O12 Ti6 W1 (R$\bar{3}$) / PBEsol+U / maximum local spin moment: 1.580 μB
PbRuTeO6 (P312), -1% biaxial strain in the (0001) plane / PBEsol / maximum local spin moment: 1.175 μB / total energy per atom referenced to zero strain: 2.346 meV atom⁻¹ / avg. in-plane stress (+ = tension): -2.656 GPa
NaRuF6 (P312) / r2SCAN / maximum local spin moment: 1.840 μB
CdI2-type VI$_{2}$, ε_[1$\bar{1}$00] = +3%, uniaxial / r2SCAN+rVV10 / maximum local spin moment: 2.819 μB / total energy per atom referenced to zero strain: 4.860 meV atom⁻¹ / axial stress under uniaxial loading (tensile positive): 1.621 GPa